Calculations on a Sn atom (in a molecule with no bond to the surface; bonded to 4 N) of intact adsorbed Sn(NMe2)4 on low-cristobalite SiO<sub>2</sub> (101) facet carrying trimethylsilyloxy groups at 2.4/nm² and OH at 2.4/nm² (surface concentration Γ = 0.61 nm⁻²) with HSE06 ΔSCF on r2SCAN+rVV10 geometries (remark: its lab check passed, but had no case like this; one of several forms of this termination; its calibration, in a metal, may not carry over; at best metastable, as a reacted form is lower) yield a BE(Sn 3d5/2) relative to E<sub>vac</sub> of the surface prior to adsorption (single-line experimental calibration) of 491.31 eV.